Calculated properties

DFT (r2SCAN) run on amorphous In-Ga-Zn oxide (In:Ga:Zn = 2:2:1), O atom (bonded to 1 In, 2 Ga and 1 Zn; 2.32 Å from the defect) at interstitial H (charge -1; as H on metal; nearest metals Ga at 1.6 Å, In at 1.9 Å, Ga at 2.7 Å, Zn at 3.1 Å and Ga at 3.2 Å) (remark: such values missed their lab check; a learned potential made the glass; usually not the lowest form at this charge) finished: C_Q(¹⁷O) = -2.63 MHz, EFG asymmetry parameter η = 0.81
LAK on r2SCAN geometries run on reduced-density amorphous InGaZnO4 (ρ = 4.75 g cm⁻³), O atom (bonded to 2 In and 1 Ga at 1.86 to 2.13 Å), no defects, quench #8 (remark: such values missed their lab check; a learned potential made the glass) finished: C_Q(¹⁷O) = 4.29 MHz
DFT (r2SCAN) run on amorphous In2O3, O atom (bonded to 4 In; 3.48 Å from the defect) at an O vacancy (charge +2; the missing O was bonded to 3 In; nearest metals In at 2.5 Å, In at 2.7 Å, In at 2.8 Å, In at 2.9 Å and In at 3.6 Å) (remark: such values missed their lab check; a learned potential made the glass) finished: C_Q(¹⁷O) = 2.77 MHz, EFG asymmetry parameter η = 0.85
DFT (r2SCAN) run on amorphous In-Ga oxide (In:Ga = 3:1), O atom (bonded to 2 In and 1 Ga; 3.44 Å from the defect) (the lower in coupling of 2 such) at an O vacancy (charge 0; the missing O was bonded to 1 In and 2 Ga; nearest metals Ga at 2.0 Å, In at 2.0 Å, Ga at 2.7 Å, Ga at 3.2 Å and In at 3.5 Å) (remark: such values missed their lab check; a learned potential made the glass) finished: C_Q(¹⁷O) = 4.09 MHz, EFG asymmetry parameter η = 0.27
DFT (r2SCAN) run on In-Ga-Zn oxide (amorphous, 2:1:1 metal atomic ratio), O atom (bonded to 2 In and 1 Zn; 3.46 Å from the defect) at an O vacancy holding one H (charge -1; as H on metal; the missing O was bonded to 2 In and 1 Ga; nearest metals Ga at 1.5 Å, In at 1.7 Å, In at 2.3 Å, Ga at 3.8 Å and In at 3.9 Å) (remark: such values missed their lab check; a learned potential made the glass; metals trap two of the electrons, and in HSE06 such forms are almost never as stable as charge +1; the sign means little, as η is near 1) finished: C_Q(¹⁷O) = -3.86 MHz, EFG asymmetry parameter η = 0.92
LAK on r2SCAN geometries run on In-Ga-Zn oxide (amorphous, 1:2:1 metal atomic ratio), O atom (bonded to 3 In and 1 Ga; 3.91 Å from the defect) at interstitial H (charge -1; as a hydroxyl; nearest metals Ga at 2.4 Å, In at 2.5 Å, Ga at 3.0 Å, In at 3.3 Å and Ga at 3.3 Å) (remark: such values missed their lab check; a learned potential made the glass; metals trap two of the electrons, and in HSE06 such forms are almost never as stable as charge +1; includes a lasting rearrangement of the glass) finished: C_Q(¹⁷O) = 3.67 MHz
DFT (r2SCAN) run on In-Ga-Zn oxide (amorphous, 3:1:2 metal atomic ratio), O atom (bonded to 2 In and 2 Zn at 1.95 to 2.20 Å), no defects, quench #3 (remark: such values missed their lab check; a learned potential made the glass) finished: C_Q(¹⁷O) = -1.22 MHz, EFG asymmetry parameter η = 0.65
HSE06 on r2SCAN geometries run on Ga2O3 in the amorphous phase, O atom (bonded to 3 Ga; 3.45 Å from the defect) at interstitial H (charge -1; as a hydroxyl; nearest metals Ga at 2.5 Å, Ga at 2.6 Å, Ga at 2.6 Å, Ga at 2.7 Å and Ga at 3.0 Å) (remark: such values missed their lab check; a learned potential made the glass; metals trap two of the electrons, and in HSE06 such forms are almost never as stable as charge +1) finished: C_Q(¹⁷O) = 6.29 MHz
LAK on r2SCAN geometries run on amorphous indium gallium oxide with an atomic In:Ga ratio of 1:1, O atom (bonded to 1 In and 2 Ga; to 2 In and 2 Ga without the defect; 3.39 Å from the defect) at interstitial H (charge +1; as a hydroxyl; nearest metals In at 2.7 Å, In at 2.7 Å, In at 2.7 Å, Ga at 3.0 Å and In at 3.3 Å) (remark: such values missed their lab check; a learned potential made the glass) finished: C_Q(¹⁷O) = 4.84 MHz
DFT (r2SCAN) run on In-Ga-Zn oxide (amorphous, 5:1:6 metal atomic ratio), O atom (bonded to 1 In and 3 Zn; 3.35 Å from the defect) at interstitial H (charge +1; as a hydroxyl; nearest metals Zn at 2.4 Å, Zn at 2.4 Å, In at 2.5 Å, Zn at 2.8 Å and In at 2.9 Å) (remark: such values missed their lab check; a learned potential made the glass) finished: C_Q(¹⁷O) = 3.46 MHz, EFG asymmetry parameter η = 0.54
LAK on r2SCAN geometries run on amorphous gallium zinc oxide with an atomic Ga:Zn ratio of 5:1, O atom (bonded to 2 Ga and 1 Zn; 3.23 Å from the defect) at an O vacancy holding one H (charge -1; as H on metal; the missing O was bonded to 3 Ga; nearest metals Ga at 1.5 Å, Ga at 1.7 Å, Ga at 1.9 Å, Ga at 3.3 Å and Ga at 3.5 Å) (remark: such values missed their lab check; a learned potential made the glass; metals trap two of the electrons, and in HSE06 such forms are almost never as stable as charge +1) finished: C_Q(¹⁷O) = 3.17 MHz
HSE06 on r2SCAN geometries run on amorphous indium zinc oxide with an atomic In:Zn ratio of 1:1, O atom (bonded to 3 In and 1 Zn at 2.05 to 2.20 Å), no defects, quench #2 (remark: such values missed their lab check; a learned potential made the glass) finished: C_Q(¹⁷O) = 1.28 MHz